DFT results

tetragonal Au<sub>5</sub>Ag<sub>2</sub>Cu(100) surface [I4/mmm, no. 139], 4.0 Å film
functional: HISS
remark: doubtful: it includes the strain energy of another functional's geometry
specific surface energy: 1.08 J/m²